Relaxed structures from a DFT study of Cr on W's site in free-standing monolayer 2H-WTe2

They can include metastable forms and reference structures, such as a clean host or a free molecule. Learned potentials proposed many of the starting structures, and made any amorphous part.

A slab (CrTe72W35, charge +1, net moment 3 μB), relaxed in HSE06:
108
Lattice="21.1208 0 0 -10.5604 18.2912 0 0 0 20" pbc="T T F"
Te -1.769 5.116 8.145
Te -6.984 14.192 8.147
Te 7.003 14.213 8.142
Te 3.528 2.027 8.189
Te 7.047 2.03 8.202
Te 10.554 2.038 8.201
Te 14.064 2.029 8.206
Te 17.571 2.053 8.196
Te 1.756 5.089 8.179
Te 5.277 5.084 8.22
Te 8.798 5.083 8.194
Te 12.314 5.086 8.2
Te 15.832 5.1 8.216
Te -3.524 8.134 8.199
Te 0.003 8.124 8.231
Te 3.522 8.13 8.192
Te 7.041 8.128 8.188
Te 10.557 8.137 8.218
Te 14.074 8.134 8.183
Te -5.271 11.168 8.217
Te -1.748 11.174 8.186
Te 1.759 11.175 8.187
Te 5.283 11.171 8.22
Te 8.795 11.19 8.202
Te 12.324 11.187 8.205
Te -3.5 14.218 8.21
Te 0.007 14.216 8.202
Te 3.52 14.228 8.222
Te 10.567 14.258 8.23
Te -8.717 17.234 8.223
Te -5.228 17.256 8.192
Te -1.741 17.271 8.19
Te 1.749 17.278 8.198
Te 5.233 17.258 8.152
Te -0.028 2.02 8.288
Te 8.767 17.293 8.303
W 3.613 0.003 9.999
W 10.557 0.003 9.999
W 17.424 0.027 10
W 5.277 3.03 9.999
W 1.815 3.098 9.999
W 8.797 3.057 9.999
W 12.311 3.053 9.999
W 15.822 3.053 10
W 19.265 3.173 9.999
W -0.018 6.048 9.999
W -3.491 6.103 9.999
W 3.493 6.11 9.999
W 7.055 6.112 9.999
W 10.552 6.088 9.999
W 14.061 6.124 9.999
W 5.287 9.118 10
W 15.825 9.122 9.999
W -1.778 9.163 9.999
W 1.787 9.161 9.999
W 8.775 9.161 9.999
W 12.341 9.156 9.999
W -7.037 12.222 9.999
W -3.489 12.18 9.999
W 0.005 12.177 9.999
W 3.502 12.18 10
W 7.049 12.239 10
W 10.559 12.197 9.999
W -8.674 15.165 9.999
W -5.287 15.221 9.999
W -1.742 15.249 9.999
W 8.689 15.156 10
W 1.749 15.254 10
W 5.319 15.257 10
Cr -10.422 18.223 10
W -3.487 18.28 9.999
W 3.519 18.271 10
Te -0.028 2.021 11.71
Te 8.768 17.294 11.696
Te 3.528 2.027 11.808
Te 7.046 2.029 11.795
Te 10.554 2.038 11.797
Te 14.064 2.03 11.793
Te 17.571 2.053 11.803
Te 1.756 5.089 11.819
Te 5.277 5.083 11.778
Te 8.797 5.083 11.804
Te 12.314 5.086 11.799
Te 15.832 5.1 11.782
Te -3.524 8.134 11.799
Te 0.003 8.124 11.767
Te 3.522 8.129 11.807
Te 7.041 8.128 11.811
Te 10.557 8.137 11.78
Te 14.074 8.134 11.815
Te -5.271 11.168 11.781
Te -1.749 11.174 11.813
Te 1.759 11.175 11.812
Te 5.283 11.171 11.779
Te 8.796 11.19 11.797
Te 12.324 11.187 11.794
Te -3.5 14.218 11.787
Te 0.006 14.216 11.797
Te 3.52 14.227 11.777
Te 10.568 14.258 11.769
Te -8.717 17.234 11.776
Te -5.228 17.256 11.806
Te -1.742 17.271 11.807
Te 1.749 17.278 11.801
Te 5.233 17.258 11.847
Te -1.768 5.116 11.853
Te -6.984 14.192 11.85
Te 7.003 14.213 11.858

A slab (CrTe72W35, charge +1, net moment 5 μB), relaxed in HSE06:
108
Lattice="21.1208 0 0 -10.5604 18.2912 0 0 0 20" pbc="T T F"
Te -1.762 5.114 8.146
Te 1.76 5.112 8.146
Te -6.985 14.196 8.143
Te 6.981 14.194 8.141
Te -5.217 17.248 8.149
Te 5.213 17.246 8.149
Te 3.541 2.037 8.205
Te 7.052 2.029 8.212
Te 10.56 2.04 8.192
Te 14.069 2.029 8.213
Te 17.582 2.034 8.207
Te 5.279 5.097 8.214
Te 8.801 5.086 8.204
Te 12.319 5.086 8.204
Te 15.84 5.096 8.213
Te -3.526 8.132 8.202
Te -0.001 8.121 8.235
Te 3.523 8.132 8.202
Te 7.044 8.133 8.188
Te 10.559 8.14 8.213
Te 14.074 8.133 8.19
Te -5.276 11.167 8.212
Te -1.754 11.175 8.189
Te 1.75 11.174 8.188
Te 5.272 11.166 8.211
Te 8.794 11.191 8.208
Te 12.325 11.191 8.207
Te -3.509 14.221 8.225
Te -0.002 14.214 8.194
Te 3.504 14.22 8.225
Te 10.559 14.268 8.239
Te -1.744 17.276 8.201
Te 1.741 17.276 8.2
Te 0 2.011 8.323
Te -8.713 17.256 8.264
Te 8.706 17.251 8.262
W 3.709 0.003 10.001
W 10.56 0.018 10.001
W 8.813 3.049 10.001
W 12.306 3.05 10.001
W 5.29 3.056 10.001
W 15.833 3.057 10.001
W 1.844 3.18 10.001
W 19.279 3.182 10.001
W -0.001 6.038 10.001
W -3.489 6.099 10.001
W 3.486 6.099 10.001
W 7.047 6.119 10.001
W 10.56 6.099 10.001
W 14.073 6.117 10.001
W 5.293 9.127 10.001
W 15.826 9.128 10.001
W -1.781 9.162 10.001
W 1.778 9.163 10.001
W 8.782 9.156 10.001
W 12.336 9.157 10.001
W -7.031 12.224 10.001
W -3.502 12.171 10.001
W -0.001 12.185 10.001
W 3.498 12.17 10
W 7.027 12.224 10
W 10.56 12.2 10
W -8.661 15.154 10
W -1.734 15.247 10.001
W 1.73 15.248 10.001
W 8.656 15.151 10
W -5.304 15.252 10.001
W 5.301 15.251 10
Cr 10.554 18.139 10
W -3.518 18.265 10.001
W 3.515 18.263 10.001
W 6.849 18.289 10
Te 0 2.01 11.678
Te -8.714 17.256 11.736
Te 8.706 17.251 11.738
Te 3.541 2.037 11.796
Te 7.051 2.029 11.79
Te 10.56 2.04 11.81
Te 14.069 2.029 11.789
Te 17.582 2.034 11.794
Te 5.279 5.097 11.788
Te 8.801 5.086 11.798
Te 12.319 5.086 11.798
Te 15.84 5.096 11.789
Te -3.525 8.132 11.8
Te -0.001 8.121 11.767
Te 3.523 8.132 11.8
Te 7.044 8.133 11.813
Te 10.559 8.14 11.788
Te 14.074 8.133 11.812
Te -5.276 11.167 11.79
Te -1.754 11.175 11.813
Te 1.75 11.175 11.813
Te 5.272 11.166 11.789
Te 8.794 11.191 11.793
Te 12.324 11.191 11.794
Te -3.509 14.221 11.777
Te -0.002 14.214 11.808
Te 3.505 14.22 11.775
Te 10.558 14.269 11.762
Te -1.744 17.276 11.8
Te 1.741 17.276 11.801
Te -1.762 5.113 11.856
Te 1.76 5.112 11.856
Te -6.986 14.196 11.858
Te 6.981 14.195 11.859
Te -5.217 17.248 11.852
Te 5.213 17.246 11.852

A slab (CrTe72W35), relaxed in HSE06:
108
Lattice="21.1208 0 0 -10.5604 18.2912 0 0 0 20" pbc="T T F"
Te 3.522 2.032 8.204
Te 7.043 2.029 8.208
Te 10.562 2.034 8.201
Te 14.08 2.029 8.208
Te 17.601 2.032 8.204
Te -1.761 5.107 8.18
Te 1.762 5.106 8.181
Te 5.279 5.083 8.209
Te 8.801 5.081 8.204
Te 12.322 5.081 8.205
Te 15.844 5.084 8.208
Te -3.522 8.135 8.203
Te 0 8.133 8.214
Te 3.522 8.134 8.202
Te 7.041 8.129 8.2
Te 10.56 8.129 8.205
Te 14.08 8.129 8.2
Te -5.276 11.174 8.203
Te -1.757 11.179 8.198
Te 1.756 11.179 8.199
Te 5.275 11.173 8.203
Te 8.796 11.178 8.208
Te 12.324 11.177 8.208
Te -7.017 14.211 8.181
Te -3.516 14.224 8.213
Te 0 14.223 8.199
Te 3.515 14.223 8.213
Te 7.017 14.211 8.181
Te 10.561 14.225 8.205
Te -5.256 17.262 8.181
Te -1.754 17.275 8.202
Te 1.755 17.274 8.203
Te 5.256 17.262 8.181
Te 0.002 2.041 8.254
Te -8.79 17.269 8.252
Te 8.793 17.269 8.253
W 10.561 0.004 10
W 5.279 3.046 10
W 8.805 3.047 10
W 12.318 3.047 10
W 15.843 3.047 10
W -1.795 3.116 10
W 1.798 3.115 10
W -3.509 6.105 10
W 0 6.087 10
W 3.51 6.105 10
W 7.042 6.101 10
W 10.561 6.096 10
W 14.08 6.101 10
W 5.283 9.142 10
W 8.797 9.143 10
W 12.324 9.142 10
W 15.837 9.143 10
W -1.766 9.155 10
W 1.767 9.154 10
W -7.029 12.198 10
W -3.514 12.184 10
W -0.001 12.193 10
W 3.514 12.183 10
W 7.028 12.198 10
W 10.56 12.195 10
W -8.759 15.178 10
W -5.287 15.246 10
W -1.749 15.245 10
W 1.749 15.243 10
W 5.286 15.245 10
W 8.76 15.177 10
Cr -10.558 18.289 10
W -6.964 18.288 10
W -3.517 18.279 10
W 3.518 18.279 10
W 6.965 18.287 10
Te 0.001 2.041 11.746
Te -8.79 17.269 11.749
Te 8.793 17.269 11.747
Te 3.522 2.032 11.797
Te 7.043 2.029 11.792
Te 10.562 2.034 11.799
Te 14.08 2.029 11.792
Te 17.601 2.032 11.796
Te -1.761 5.107 11.82
Te 1.762 5.107 11.819
Te 5.279 5.083 11.791
Te 8.801 5.081 11.796
Te 12.322 5.081 11.795
Te 15.844 5.084 11.791
Te -3.522 8.135 11.797
Te 0 8.133 11.786
Te 3.522 8.134 11.798
Te 7.041 8.129 11.8
Te 10.56 8.129 11.795
Te 14.08 8.129 11.8
Te -5.276 11.174 11.797
Te -1.757 11.179 11.801
Te 1.756 11.179 11.801
Te 5.275 11.173 11.797
Te 8.796 11.178 11.792
Te 12.324 11.177 11.792
Te -7.017 14.211 11.819
Te -3.516 14.224 11.787
Te 0 14.223 11.801
Te 3.515 14.223 11.787
Te 7.017 14.211 11.819
Te 10.561 14.225 11.795
Te -5.255 17.262 11.819
Te -1.754 17.275 11.798
Te 1.754 17.274 11.797
Te 5.256 17.262 11.819

A slab (CrTe72W35, net moment 2 μB), relaxed in HSE06:
108
Lattice="21.1208 0 0 -10.5604 18.2912 0 0 0 20" pbc="T T F"
Te -1.766 5.122 8.145
Te 5.242 17.26 8.145
Te 3.52 2.021 8.201
Te 7.043 2.029 8.202
Te 10.553 2.035 8.2
Te 14.067 2.027 8.211
Te 17.581 2.044 8.208
Te 1.753 5.096 8.179
Te 5.271 5.079 8.218
Te 8.796 5.083 8.205
Te 12.316 5.084 8.204
Te 15.838 5.095 8.212
Te -3.524 8.135 8.204
Te 0.003 8.127 8.225
Te 3.523 8.133 8.2
Te 7.039 8.13 8.197
Te 10.557 8.132 8.205
Te 14.075 8.134 8.199
Te -5.269 11.171 8.202
Te -1.752 11.178 8.198
Te 1.76 11.178 8.195
Te 5.279 11.173 8.2
Te 8.798 11.186 8.218
Te 12.325 11.177 8.202
Te -7.009 14.202 8.195
Te -3.505 14.218 8.204
Te 0.004 14.22 8.198
Te 3.524 14.226 8.225
Te 7.024 14.225 8.179
Te 10.571 14.232 8.201
Te -8.742 17.241 8.197
Te -5.244 17.26 8.195
Te -1.748 17.269 8.202
Te 1.753 17.276 8.204
Te -0.026 2.022 8.301
Te 8.797 17.303 8.301
W 10.559 0.006 10
W 17.437 0.006 10
W 5.279 3.029 10
W 8.797 3.048 10
W 12.306 3.049 10
W 1.812 3.113 10
W 15.826 3.057 10
W 19.273 3.188 10
W -3.494 6.101 10
W -0.019 6.061 10
W 3.494 6.108 10
W 7.041 6.106 10
W 10.557 6.099 10
W 14.073 6.11 10
W 5.285 9.142 10
W 8.792 9.141 10
W 12.32 9.148 10
W 15.835 9.143 10
W -1.771 9.156 10
W 1.777 9.158 10
W -7.027 12.179 10
W -3.507 12.186 10
W 0.006 12.191 10
W 3.518 12.174 10
W 7.018 12.212 10
W 10.577 12.204 10
W -8.757 15.201 10
W -5.263 15.232 10
W -1.746 15.236 10
W 1.746 15.247 10
W 8.771 15.165 10
W 5.302 15.277 10
Cr -10.405 18.202 10
W -6.983 18.275 10
W -3.5 18.287 10
W 3.53 18.267 10
Te -0.026 2.022 11.699
Te 8.797 17.303 11.699
Te 3.52 2.021 11.799
Te 7.043 2.029 11.798
Te 10.553 2.035 11.8
Te 14.067 2.027 11.789
Te 17.581 2.044 11.792
Te 1.753 5.096 11.821
Te 5.271 5.079 11.782
Te 8.796 5.083 11.795
Te 12.316 5.084 11.796
Te 15.838 5.095 11.788
Te -3.524 8.135 11.796
Te 0.003 8.127 11.775
Te 3.523 8.133 11.8
Te 7.039 8.13 11.803
Te 10.557 8.132 11.795
Te 14.075 8.134 11.801
Te -5.269 11.171 11.798
Te -1.752 11.178 11.802
Te 1.76 11.178 11.805
Te 5.279 11.173 11.8
Te 8.798 11.187 11.782
Te 12.325 11.177 11.798
Te -7.009 14.202 11.805
Te -3.505 14.218 11.796
Te 0.004 14.22 11.802
Te 3.524 14.226 11.775
Te 7.024 14.225 11.821
Te 10.571 14.232 11.799
Te -8.742 17.241 11.803
Te -5.244 17.26 11.805
Te -1.749 17.269 11.798
Te 1.753 17.276 11.796
Te -1.766 5.122 11.855
Te 5.242 17.26 11.855

A slab (CrTe72W35, net moment 4 μB), relaxed in HSE06:
108
Lattice="21.1208 0 0 -10.5604 18.2912 0 0 0 20" pbc="T T F"
Te -1.758 5.123 8.142
Te 1.758 5.122 8.144
Te -5.22 17.249 8.139
Te 5.22 17.248 8.138
Te 3.53 2.026 8.223
Te 7.048 2.028 8.216
Te 10.561 2.037 8.187
Te 14.074 2.028 8.215
Te 17.592 2.025 8.224
Te 5.275 5.092 8.204
Te 8.799 5.084 8.21
Te 12.322 5.084 8.211
Te 15.847 5.092 8.203
Te -3.526 8.135 8.209
Te 0 8.126 8.224
Te 3.526 8.135 8.209
Te 7.044 8.133 8.201
Te 10.561 8.133 8.197
Te 14.078 8.134 8.2
Te -5.271 11.171 8.191
Te -1.754 11.178 8.197
Te 1.754 11.178 8.197
Te 5.271 11.17 8.191
Te 8.797 11.183 8.214
Te 12.325 11.183 8.216
Te -7.011 14.21 8.192
Te -3.512 14.218 8.223
Te 0 14.218 8.188
Te 3.511 14.218 8.222
Te 7.011 14.209 8.193
Te 10.561 14.237 8.192
Te -1.747 17.273 8.208
Te 1.747 17.273 8.208
Te 8.73 17.262 8.247
Te 0 2.007 8.332
Te -8.731 17.263 8.251
W 10.56 0.022 10
W 8.819 3.042 10
W 12.303 3.041 10
W 5.289 3.065 10
W 15.832 3.065 10
W -1.826 3.202 10
W 1.828 3.2 10
W -3.493 6.095 10
W 0 6.058 10
W 3.494 6.096 10
W 7.032 6.106 10
W 10.56 6.11 10
W 14.09 6.107 10
W 8.805 9.14 10
W 12.317 9.139 10
W -1.769 9.158 10
W 1.77 9.158 10
W 5.289 9.154 10
W 15.831 9.154 10
W -7.008 12.189 10
W -3.517 12.168 10
W -0.001 12.199 10
W 3.518 12.169 10
W 7.009 12.187 10
W 10.56 12.218 10
W -1.732 15.236 10
W 1.733 15.235 10
W 8.766 15.173 10
W 12.355 15.172 10
W -5.28 15.274 10
W 5.278 15.273 9.999
Cr 10.557 18.105 10
W -6.861 18.262 10
W -3.528 18.261 10
W 3.529 18.262 10
W 6.862 18.259 9.999
Te 0 2.007 11.669
Te -8.731 17.263 11.75
Te 3.53 2.026 11.778
Te 7.048 2.028 11.785
Te 10.561 2.037 11.813
Te 14.074 2.027 11.785
Te 17.592 2.025 11.775
Te 5.275 5.093 11.797
Te 8.799 5.084 11.79
Te 12.322 5.084 11.789
Te 15.847 5.092 11.796
Te -3.526 8.135 11.791
Te 0 8.126 11.776
Te 3.526 8.135 11.792
Te 7.044 8.134 11.799
Te 10.561 8.133 11.803
Te 14.077 8.134 11.8
Te -5.271 11.171 11.81
Te -1.754 11.178 11.803
Te 1.754 11.178 11.803
Te 5.271 11.17 11.809
Te 8.797 11.183 11.785
Te 12.324 11.183 11.784
Te -7.012 14.21 11.808
Te -3.512 14.218 11.777
Te 0 14.218 11.812
Te 3.512 14.218 11.778
Te 7.011 14.21 11.806
Te 10.56 14.237 11.807
Te -1.747 17.273 11.793
Te 1.747 17.273 11.791
Te 8.729 17.262 11.752
Te -1.758 5.122 11.858
Te 1.758 5.122 11.857
Te -5.22 17.249 11.862
Te 5.22 17.248 11.86

A slab (CrTe72W35, charge +2), relaxed in HSE06:
108
Lattice="21.1208 0 0 -10.5604 18.2912 0 0 0 20" pbc="T T F"
Te 3.521 2.033 8.187
Te 7.04 2.03 8.203
Te 10.554 2.032 8.196
Te 14.08 2.033 8.208
Te 17.593 2.036 8.177
Te -1.756 5.077 8.187
Te 1.759 5.075 8.192
Te 5.275 5.08 8.208
Te 8.8 5.084 8.199
Te 12.32 5.08 8.202
Te 15.838 5.083 8.206
Te -3.518 8.125 8.205
Te -0.002 8.124 8.21
Te 3.522 8.132 8.198
Te 7.041 8.128 8.198
Te 10.557 8.129 8.199
Te 14.08 8.135 8.196
Te -5.284 11.179 8.202
Te -1.758 11.182 8.196
Te 1.762 11.176 8.2
Te 5.279 11.177 8.198
Te 8.799 11.183 8.209
Te 12.322 11.177 8.203
Te -7.041 14.233 8.196
Te -3.518 14.225 8.204
Te -0.003 14.225 8.196
Te 3.527 14.232 8.212
Te 7.045 14.23 8.189
Te 10.559 14.224 8.187
Te -5.287 17.273 8.197
Te -1.76 17.278 8.201
Te 1.764 17.275 8.203
Te 5.286 17.275 8.187
Te -0.006 1.969 8.274
Te -8.842 17.297 8.253
Te 8.859 17.314 8.278
W 3.525 0.017 10
W 10.564 0.004 10
W 17.568 0.03 10
W 5.274 3.037 10
W 12.307 3.044 10
W 15.859 3.042 10
W 1.777 3.051 10
W 8.801 3.054 10
W 19.314 3.063 10
W -3.51 6.082 10
W 0.001 6.075 10
W 3.506 6.104 10
W 7.04 6.097 10
W 10.563 6.098 10
W 14.077 6.11 10
W 1.764 9.143 10
W 5.286 9.144 10
W 8.797 9.144 10
W 12.318 9.139 10
W 15.839 9.144 10
W -1.764 9.158 10
W -7.043 12.206 10
W -3.52 12.186 10
W 0.003 12.195 10
W 3.522 12.191 10
W 7.029 12.204 10
W 10.57 12.206 10
W -5.281 15.243 10
W -1.756 15.247 10
W 1.748 15.241 10
W 8.803 15.223 10
W 12.309 15.222 10
W 5.307 15.257 10
Cr -10.53 18.282 10
W -3.528 18.285 10
W 3.534 18.286 10
Te -0.006 1.969 11.727
Te -8.842 17.297 11.747
Te 8.86 17.314 11.722
Te 3.521 2.033 11.813
Te 7.04 2.03 11.797
Te 10.554 2.032 11.805
Te 14.08 2.033 11.792
Te 17.593 2.036 11.823
Te -1.756 5.077 11.813
Te 1.759 5.075 11.808
Te 5.275 5.08 11.792
Te 8.8 5.084 11.801
Te 12.32 5.08 11.798
Te 15.838 5.083 11.794
Te -3.518 8.125 11.795
Te -0.002 8.124 11.791
Te 3.522 8.132 11.802
Te 7.041 8.128 11.802
Te 10.557 8.129 11.801
Te 14.08 8.135 11.804
Te -5.284 11.179 11.798
Te -1.758 11.182 11.804
Te 1.762 11.176 11.8
Te 5.279 11.177 11.802
Te 8.799 11.183 11.791
Te 12.322 11.177 11.797
Te -7.041 14.233 11.804
Te -3.518 14.225 11.796
Te -0.003 14.225 11.804
Te 3.527 14.232 11.788
Te 7.045 14.23 11.811
Te 10.559 14.224 11.813
Te -5.287 17.273 11.803
Te -1.76 17.278 11.799
Te 1.764 17.275 11.797
Te 5.286 17.275 11.814

A slab (CrTe72W35, charge -1, net moment 1 μB), relaxed in r2SCAN+rVV10:
108
Lattice="21.2283 0 0 -10.6142 18.3843 0 0 0 20" pbc="T T F"
Te 7.089 2.04 8.218
Te 10.622 2.042 8.205
Te 14.156 2.036 8.199
Te 17.701 2.029 8.205
Te 3.577 2.065 8.162
Te -1.758 5.105 8.173
Te 1.775 5.119 8.177
Te 5.312 5.12 8.219
Te 8.852 5.111 8.193
Te 12.39 5.108 8.208
Te 15.934 5.101 8.217
Te -3.537 8.169 8.206
Te 0.002 8.164 8.223
Te 3.54 8.175 8.192
Te 7.08 8.178 8.204
Te 10.618 8.176 8.209
Te 14.156 8.173 8.194
Te -5.309 11.237 8.207
Te -1.771 11.234 8.19
Te 1.761 11.233 8.201
Te 5.297 11.23 8.204
Te 8.842 11.241 8.199
Te 12.384 11.248 8.216
Te -7.071 14.309 8.174
Te -3.543 14.304 8.221
Te -0.005 14.293 8.201
Te 3.524 14.291 8.201
Te 7.046 14.28 8.191
Te 10.607 14.315 8.206
Te 5.276 17.346 8.192
Te 8.807 17.34 8.216
Te -5.294 17.362 8.177
Te -1.765 17.362 8.192
Te 1.76 17.357 8.203
Te 0.039 1.999 8.301
Te -8.863 17.419 8.301
W 3.659 0.083 10
W 15.925 3.043 10.001
W -1.798 3.115 10
W 1.899 3.127 10
W 5.302 3.06 10
W 8.864 3.08 10
W 12.396 3.059 10.001
W -3.504 6.123 10.001
W -0.001 6.094 10
W 7.1 6.138 10
W 10.612 6.126 10.001
W 14.157 6.141 10.001
W 3.514 6.152 10
W -1.777 9.208 10
W 1.788 9.197 10
W 5.3 9.189 10.001
W 8.846 9.206 10.001
W 12.397 9.19 10.001
W 15.914 9.188 10
W -3.529 12.242 10
W -0.012 12.249 10
W 7.065 12.248 10.001
W -7.065 12.288 10
W 3.526 12.253 10.001
W 10.598 12.27 10.001
W -8.815 15.271 10
W -5.336 15.336 10
W -1.757 15.334 10
W 1.761 15.312 10.001
W 5.29 15.309 10.001
W 8.795 15.282 10.001
Cr 10.478 18.305 10.002
W -3.529 18.352 10
W -0.006 18.379 10
W 3.525 18.378 10.001
W 7.021 18.361 10.001
Te 0.039 2 11.7
Te -8.862 17.419 11.7
Te 7.089 2.04 11.781
Te 10.621 2.042 11.796
Te 14.156 2.036 11.803
Te 17.701 2.029 11.797
Te 3.577 2.066 11.838
Te -1.757 5.106 11.827
Te 1.775 5.119 11.823
Te 5.311 5.119 11.781
Te 8.852 5.111 11.807
Te 12.39 5.108 11.793
Te 15.934 5.101 11.784
Te -3.536 8.169 11.795
Te 0.002 8.164 11.778
Te 3.54 8.175 11.809
Te 7.079 8.177 11.797
Te 10.618 8.176 11.793
Te 14.156 8.173 11.808
Te -5.308 11.238 11.794
Te -1.771 11.234 11.81
Te 1.761 11.233 11.8
Te 5.297 11.229 11.798
Te 8.842 11.241 11.803
Te 12.384 11.248 11.785
Te -7.071 14.31 11.827
Te -3.543 14.304 11.779
Te -0.006 14.293 11.799
Te 3.524 14.291 11.801
Te 7.046 14.28 11.811
Te 10.607 14.316 11.795
Te 5.276 17.347 11.81
Te 8.807 17.34 11.787
Te -5.293 17.362 11.823
Te -1.765 17.362 11.809
Te 1.759 17.357 11.798

A slab (CrTe72W35, charge -1, net moment 3 μB), relaxed in r2SCAN+rVV10:
108
Lattice="21.2283 0 0 -10.6142 18.3843 0 0 0 20" pbc="T T F"
Te -1.768 5.188 8.089
Te 5.239 17.323 8.09
Te 3.543 2.037 8.182
Te 7.082 2.039 8.214
Te 10.618 2.043 8.193
Te 14.162 2.028 8.202
Te 1.756 5.117 8.207
Te 5.303 5.104 8.21
Te 8.849 5.107 8.199
Te 12.396 5.102 8.22
Te 15.94 5.108 8.202
Te -3.541 8.18 8.222
Te 0.01 8.181 8.215
Te 3.543 8.174 8.194
Te 7.079 8.172 8.208
Te 10.618 8.171 8.2
Te 14.155 8.171 8.193
Te -5.298 11.235 8.192
Te -1.764 11.24 8.191
Te 1.766 11.238 8.201
Te 5.307 11.232 8.196
Te 8.847 11.244 8.21
Te 12.39 11.235 8.215
Te -7.056 14.284 8.189
Te -3.53 14.296 8.215
Te -0.001 14.295 8.192
Te 3.535 14.288 8.215
Te 7.062 14.308 8.208
Te 10.623 14.302 8.185
Te -8.809 17.344 8.219
Te -5.282 17.356 8.189
Te -1.763 17.357 8.19
Te 1.761 17.363 8.222
Te -0.031 2.029 8.295
Te 17.736 2.017 8.291
Te 8.845 17.401 8.296
W 3.601 0.01 9.999
W 10.591 0.011 10
W 12.385 3.037 10.001
W 1.829 3.083 9.999
W 5.294 3.051 9.999
W 8.862 3.069 10
W 15.898 3.079 10
W -1.756 3.326 10
W -3.491 6.111 10
W -0.052 6.121 10
W 3.532 6.146 10
W 7.082 6.123 10
W 10.61 6.132 10.001
W 14.178 6.144 10.001
W -1.761 9.217 10
W 1.788 9.202 10
W 5.303 9.196 10.001
W 8.853 9.194 10.001
W 12.39 9.179 10.001
W 15.902 9.209 10
W -3.53 12.24 10
W 3.539 12.238 10.001
W -7.047 12.256 10
W -0.007 12.261 10
W 7.059 12.256 10.001
W 10.619 12.277 10.001
W -5.309 15.323 10
W -1.75 15.325 10
W 1.753 15.303 10
W 8.858 15.263 10.001
W 12.409 15.265 10
W 5.287 15.371 10.001
W 6.858 18.243 10
Cr -10.476 18.31 10
W -3.52 18.363 9.999
W 3.578 18.354 10.001
Te -0.031 2.029 11.704
Te 17.737 2.017 11.709
Te 8.846 17.401 11.704
Te 3.543 2.037 11.816
Te 7.082 2.039 11.785
Te 10.617 2.042 11.807
Te 14.162 2.028 11.799
Te 1.756 5.116 11.791
Te 5.303 5.103 11.789
Te 8.849 5.106 11.801
Te 12.396 5.101 11.781
Te 15.94 5.108 11.799
Te -3.541 8.179 11.778
Te 0.009 8.181 11.785
Te 3.542 8.174 11.806
Te 7.079 8.171 11.793
Te 10.618 8.171 11.801
Te 14.156 8.172 11.808
Te -5.297 11.235 11.809
Te -1.764 11.24 11.809
Te 1.765 11.238 11.8
Te 5.307 11.232 11.806
Te 8.847 11.244 11.792
Te 12.391 11.236 11.786
Te -7.056 14.285 11.811
Te -3.53 14.296 11.785
Te -0.001 14.295 11.808
Te 3.535 14.288 11.787
Te 7.062 14.308 11.793
Te 10.624 14.303 11.816
Te -8.808 17.345 11.78
Te -5.283 17.356 11.81
Te -1.763 17.357 11.809
Te 1.761 17.364 11.778
Te -1.768 5.188 11.91
Te 5.239 17.323 11.911

A slab (CrTe72W35, charge -1, net moment 5 μB), relaxed in r2SCAN+rVV10:
108
Lattice="21.2283 0 0 -10.6142 18.3843 0 0 0 20" pbc="T T F"
Te -1.77 5.184 8.106
Te -7.01 14.262 8.106
Te 7.001 14.27 8.109
Te 5.243 17.315 8.109
Te 7.085 2.044 8.218
Te 10.62 2.046 8.201
Te 14.167 2.026 8.198
Te 3.557 2.054 8.157
Te 1.772 5.13 8.213
Te 5.312 5.115 8.219
Te 8.854 5.113 8.191
Te 12.396 5.105 8.216
Te 15.937 5.106 8.212
Te -3.539 8.18 8.215
Te 0.009 8.185 8.22
Te 3.54 8.182 8.18
Te 7.081 8.177 8.201
Te 10.617 8.185 8.216
Te 14.153 8.173 8.182
Te -5.301 11.232 8.215
Te -1.764 11.239 8.182
Te 1.76 11.238 8.195
Te 5.302 11.226 8.214
Te 8.836 11.258 8.199
Te 12.389 11.252 8.212
Te -3.523 14.301 8.22
Te -0.003 14.291 8.195
Te 3.525 14.293 8.22
Te -5.286 17.356 8.214
Te -1.759 17.361 8.18
Te 1.758 17.365 8.214
Te 17.745 2.02 8.275
Te -0.002 2.092 8.255
Te 10.621 14.36 8.275
Te -8.802 17.337 8.252
Te 8.853 17.369 8.332
W 10.592 0.003 10
Cr 0.14 0.078 10
W 3.606 0.073 10
W 12.399 3.043 10
W 1.866 3.088 10
W 5.287 3.052 10
W 8.862 3.084 10
W 15.909 3.063 10
W -1.745 3.292 10
W -3.489 6.12 10
W -0.05 6.121 10
W 7.101 6.136 10
W 10.61 6.127 10
W 3.537 6.175 10
W 14.167 6.154 10
W -1.768 9.225 10
W 1.797 9.207 10
W 5.297 9.173 10
W 8.833 9.218 10
W 12.412 9.195 10
W 15.899 9.18 10
W -3.51 12.243 10
W 3.52 12.24 10
W 10.606 12.249 10
W -7.06 12.304 10
W -0.012 12.25 10
W 7.062 12.296 10
W -8.637 15.231 10
W 8.638 15.194 10
W -5.338 15.282 10
W -1.744 15.339 10
W 1.745 15.314 10
W 5.322 15.33 10
W 6.861 18.27 10
W -3.498 18.363 10
W 3.564 18.355 10
Te 17.744 2.02 11.725
Te -0.002 2.092 11.745
Te 10.621 14.359 11.725
Te -8.803 17.338 11.748
Te 8.854 17.37 11.668
Te 7.085 2.045 11.782
Te 10.62 2.046 11.798
Te 14.166 2.026 11.801
Te 3.557 2.055 11.843
Te 1.772 5.13 11.787
Te 5.312 5.115 11.781
Te 8.854 5.113 11.808
Te 12.396 5.105 11.784
Te 15.937 5.106 11.788
Te -3.539 8.18 11.785
Te 0.009 8.185 11.779
Te 3.54 8.182 11.819
Te 7.081 8.177 11.799
Te 10.617 8.185 11.784
Te 14.152 8.173 11.818
Te -5.301 11.232 11.785
Te -1.764 11.239 11.818
Te 1.76 11.238 11.805
Te 5.302 11.226 11.786
Te 8.836 11.258 11.801
Te 12.389 11.251 11.788
Te -3.522 14.301 11.78
Te -0.003 14.291 11.805
Te 3.525 14.293 11.78
Te -5.286 17.356 11.786
Te -1.759 17.361 11.82
Te 1.758 17.365 11.786
Te -1.77 5.184 11.894
Te -7.01 14.262 11.894
Te 7.001 14.27 11.891
Te 5.243 17.315 11.891
